Calculated properties

SSeZr (P2/m), freestanding sheet, 3 layers; HSE06+D3; cleavage energy 0.3 J/m2
Hf2SSe3 (Pmn21), sheet, 2 layers; r2SCAN+D3(BJ); cleavage energy 0.3 J/m2
AlGeTe3 (P-31m), freestanding sheet, 2 layers; r2SCAN+D3(BJ); cleavage energy 0.3 J/m2
SSeSi (P2_1/c), freestanding sheet, 2 layers; PET-OMAD-S+D3(BJ) (machine-learned potential); cleavage energy 0.4 J/m2